Simulation summary

HISS + transition-state theory with a kT/h prefactor run on a C dangling bond (backed by three Si) near the interface of SiO2 on the polar faces of 4H-SiC, 0.8 Å into the 4H-SiC from interface 2, the C face, (000-1), of 4H-SiC against SiO2, total charge +1, reaction: among the atoms of C-H + H in a bond of the channel, a step that breaks C-H and Si-H and forms C-H and C-Si (remark: one path at one site in one model; a more direct path may be much lower; the products have a lower arrangement; the same calculation in HSE06 missed its lab check) finished: base-10 logarithm of the reverse rate constant (s⁻¹) including zero-point energy at 125 °C = 2.7, base-10 logarithm of the reverse rate constant (s⁻¹) including zero-point energy at 400 °C = 7.1
HISS + transition-state theory with a kT/h prefactor run on Ge dangling bond backed by two Si and one Ge near the interface of SiO2 on relaxed Si0.5Ge0.5(001), 0.9 Å into the Si0.5Ge0.5 from interface 1, total charge 0, reaction: Ge-H → H in one of that atom's back bonds (remark: one path at one site in one model; the products have a lower arrangement; the same calculation in HSE06 missed its lab check) finished: base-10 logarithm of the reverse rate constant (s⁻¹) including zero-point energy at 125 °C = 10.0, base-10 logarithm of the reverse rate constant (s⁻¹) including zero-point energy at 400 °C = 11.4
LC-ωPBE + transition-state theory with a kT/h prefactor run on •Si≡O_3 centre near the Si(001)/SiO2 interface (model 3), 3.6 Å into the amorphous SiO2 from interface 2, total charge 0, reaction: Si• + H2S → Si-SH + H (remark: one path at one site in one model; not checked against measurements) finished: base-10 logarithm of the reverse rate constant (s⁻¹) including zero-point energy at 125 °C = 9.3, base-10 logarithm of the reverse rate constant (s⁻¹) including zero-point energy at 400 °C = 11.0